Calculated properties

1. Al2AsSb [P-4m2], -1% uniaxial strain along [110]: GAM ΔE vs. the undeformed cell 0.581 meV per atom, axial stress under uniaxial loading (tensile positive) -0.641 GPa
2. ScAl₅N₆ [P31m, #157]: PET-OMAD-S+D3(BJ) (machine-learned potential) atomic volume 10.8 Å3/atom
3. TiNbSi₂ [C2/m, #12]: DFT-r2SCAN a 5.723 Å, b lattice parameter 7.536 Å, unit-cell parameter c 2.893 Å, mass per unit volume 5.388 g/cm^3, mean nearest-neighbour distance 2.595 Å, conventional unit cell angle β 103.3 deg
4. Cu2SiO3 [Cmc21], +1.6% biaxial strain in the (100) plane: CAM-B3LYP calculated band gap 5.90 eV